DFT results

r²SCAN+rVV10 gives a-(Ga2O3)0.274(SnO2)0.51(ZnO)0.217 (remark: a learned potential made the glass) an isochoric specific heat capacity from harmonic phonons at 500 K of 0.508 J g⁻¹ K⁻¹ and an isochoric specific heat capacity from harmonic phonons at 600 K of 0.525 J g⁻¹ K⁻¹.